Calculated properties

sinoite (disilicon dinitride oxide)
functional: BEEF-vdW
formation energy per atom: -1.59 eV atom⁻¹
lab value: formation enthalpy -1.917 eV/atom (sinoite, 298.15 K)

tetragonal TlInTe2 (space group I4/mcm)
functional: vdW-DF3-opt2
formation energy per atom: -0.34 eV atom⁻¹

pyrope (Al₂Mg₃Si₃O₁₂)
functional: optB86b-vdW
calculated bandgap: 5.15 eV
lab value: band gap 8.7 eV (pyrope, 300 K, normal-incidence specular reflectance)

K2Cd(CN)4 (space group Fd-3m)
functional: BLYP
formation energy per atom: -0.18 eV atom⁻¹

chalcopyrite cadmium silicon arsenide
functional: vdW-DF2
lattice parameter along the a axis: 6.152 angstrom
c lattice constant: 11.381 angstrom
lab value: a = 5.884, c = 10.882 Å (chalcopyrite, 298 K)

europium orthovanadate (EuVO₄) (space group I4₁/amd)
functional: revPBE
formation energy per atom: -2.60 eV atom⁻¹

B1 lithium bromide
functional: revPBE
formation energy per atom: -1.50 eV atom⁻¹
lab value: formation enthalpy -83.9 kcal/mol (NaCl type, 298 K)

NbMn2 (space group P63/mmc)
functional: revPBE+D3
cell volume per atom: 12.8 Å³/atom